Computed values

[r2SCAN meta-GGA] tetragonal Y5Zn4In (space group P4/mmm, tetragonal): real dielectric function ε1(633 nm) = 1.8, imaginary part of the dielectric function at 633 nm = 20
[r2SCAN meta-GGA] tetragonal Cu2AsSe4 (space group P-42m, tetragonal): real dielectric function ε1(633 nm) = 4.2, imaginary part of the dielectric function at 633 nm = 5.9
[r2SCAN meta-GGA] Sr2IrB10 (space group Pbam): real dielectric function ε1(633 nm) = 10, imaginary part of the dielectric function at 633 nm = 9.3
[r²SCAN+rVV10] hexagonal SrTa3Se6 (space group P6_3/mcm, hexagonal): real dielectric function ε1(633 nm) = 13, imaginary part of the dielectric function at 633 nm = 4.8
[r2SCAN meta-GGA] tetragonal Pt15AgZn4 (space group P4/mmm, tetragonal): real dielectric function ε1(633 nm) = -12, imaginary part of the dielectric function at 633 nm = 23
[r2SCAN meta-GGA] tetragonal Sr2PdIn2Sn4 (space group I4/mmm, tetragonal): real dielectric function ε1(633 nm) = -8.0, imaginary part of the dielectric function at 633 nm = 23
[r2SCAN meta-GGA] LiZr5P6 (space group C2/m): real dielectric function ε1(633 nm) = 5.3, imaginary part of the dielectric function at 633 nm = 11
[r2SCAN meta-GGA] hexagonal Ti2Ta3Ge3 (space group P6_3/mcm, hexagonal): real dielectric function ε1(633 nm) = 11, imaginary part of the dielectric function at 633 nm = 21
[r2SCAN meta-GGA] tetragonal Ca2Cu3AuAs4 (space group P-4m2, tetragonal): real dielectric function ε1(633 nm) = 6.7, imaginary part of the dielectric function at 633 nm = 12
[r2SCAN meta-GGA] hexagonal Sc2NbAlB8 (space group P6/mmm, hexagonal): real dielectric function ε1(633 nm) = 4.0, imaginary part of the dielectric function at 633 nm = 28
[r2SCAN meta-GGA] orthorhombic CrFe3 (space group Cmmm, orthorhombic): real dielectric function ε1(633 nm) = -1.1, imaginary part of the dielectric function at 633 nm = 27
[r²SCAN+rVV10] monoclinic Bi2SbSe4 (space group C2/m, monoclinic): real dielectric function ε1(633 nm) = 16, imaginary part of the dielectric function at 633 nm = 16
[r2SCAN meta-GGA] La2NiAu2 (space group C2/m): real dielectric function ε1(633 nm) = -4.0, imaginary part of the dielectric function at 633 nm = 17
[r2SCAN meta-GGA] orthorhombic Ti2Ir5Si (space group Pbam, orthorhombic): real dielectric function ε1(633 nm) = 24, imaginary part of the dielectric function at 633 nm = 28
[r2SCAN meta-GGA] ScMgZn4 (space group F-43m): real dielectric function ε1(633 nm) = -18, imaginary part of the dielectric function at 633 nm = 18
[r2SCAN meta-GGA] orthorhombic ScZr5Ru6 (space group Cmmm, orthorhombic): real dielectric function ε1(633 nm) = 3.4, imaginary part of the dielectric function at 633 nm = 24